{"formula": "bare Ru(0001) surface", "case": "reaction MoCl5 → MoCl4* + Cl* at a full inhibitor layer of aniline (bound by aniline → C6H6N* + ½ H2; 1.9 per nm²), lateral cell area 1.57 nm², under 10 Pa of gas", "xc": "transition-state theory on r2SCAN+rVV10", "remark": "not checked against measurements; an unconfirmed saddle; other bonds change too; the inhibitors move aside, over an unknown barrier; with estimated vibrations", "log10 of the reverse rate constant in s⁻¹ (400 °C)": 7.3}
{"formula": "bare W(110)", "case": "reaction SiH3(NSi2H6) → SiH2(NSi2H6)* + H* at a full inhibitor layer of aniline (bound by aniline → C6H6N* + ½ H2; 2.0 per nm²), 1.48 nm² cell, gas at 10 Pa", "xc": "transition-state theory on rev-vdW-DF2//r2SCAN+rVV10", "remark": "not checked against measurements; from a constrained structure, not a true saddle; other bonds change too; with estimated vibrations", "log10 of the reverse rate constant in s⁻¹ (250 °C)": 11.4}